Simulation summary

[r2SCAN+D3(BJ)] C22H12N2O2S in P-1, at p = 2 GPa (remark: doubtful): mean electron mass = 4.00 electron masses
[HSE06+BSE] Ge2H4O2SSe in Pc, at p = 1 GPa: binding energy of the lowest direct exciton = 0.565 eV, refractive index at 589 nm with excitons = 2.323
[PET-OMAD-S (machine-learned potential)] As4SnS8 in F-43m, at p = 4.5 GPa: volume = 21.2 Å³ per atom
[vdW-DF-cx] Fe3RhSi4 in R3: density of states within about 0.2 eV of the Fermi level = 0.763 states/eV per atom, spin polarisation near the Fermi level = 18.81 %, largest spin moment on one atom = 0.478 μB
[r2SCAN] Ta7Co6 mu phase, biaxially strained by +1% in the (0001) plane: theoretical band gap = 0.00 eV
[SCAN] C54 titanium disilicide, applied [100]–[001] shear of +0.75%: density of states within about 0.2 eV of the Fermi level = 0.348 states/eV per atom
[PBEsol] orthorhombic lanthanum orthotantalate, [100] axis strained uniaxially by -3%: energy relative to the unstrained cell = 12.32 meV/atom, uniaxial stress, positive in tension = -9.197 GPa
[r2SCAN+SOC] Ti5WV4 in P4/mmm, at p = 4 GPa: theoretical band gap = 0.00 eV